Calculated properties

crystal & symmetry & theory & EFG tensor eigenvalue V_zz for Ca [×10²¹ V/m²] & (V_xx − V_yy)/V_zz at the Ca site & unsigned quadrupole coupling constant (QCC) of Ca [MHz] & frequency of the uppermost Ca NQR line [MHz] & EFG tensor eigenvalue V_zz for Mg [×10²¹ V/m²] & (V_xx − V_yy)/V_zz at the Mg site \\
\hline
tetragonal CaMgCdF6 & P42nm & r²SCAN & 2.36 & 0.09 & 2.33 & 0.499 & 0.62 & 0.47 \\